With r2SCAN, we obtain for Hf3CoPd2Zn3 (P-62m) an occupation n_5d per Hf atom of 3.3, a centre of gravity of the occupied Hf 5d states with respect to the Fermi energy of -2.87 eV, an occupation n_3d per Co atom of 7.9, a centre of gravity of the occupied Co 3d states with respect to the Fermi energy of -2.66 eV, an occupation n_4d per Pd atom of 9.3 and a centre of gravity of the occupied Pd 4d states with respect to the Fermi energy of -3.96 eV.
Calculations on Sr₂CdUO₆ (P2₁/c, #14) with r2SCAN yield an occupation n_2p per O atom of 4.9 and an occupied O 2p band center relative to the valence band maximum of -1.98 eV.
With r2SCAN, we obtain for Cs₂BaCd₂O₄ (C2/m, #12) an occupation n_2p per O atom of 5.3 and an occupied O 2p band center relative to the valence band maximum of -1.14 eV.
Calculations on Ca₂AgGa₃ (Cm, #8) with r2SCAN yield an occupation n_4d per Ag atom of 9.8, a centre of gravity of the occupied Ag 4d states with respect to the Fermi energy of -5.26 eV, an occupation n_4s per Ga atom of 1.3, a centre of gravity of the occupied Ga 4s states with respect to the Fermi energy of -6.47 eV, an occupation n_4p per Ga atom of 2.7 and a centre of gravity of the occupied Ga 4p states with respect to the Fermi energy of -2.54 eV.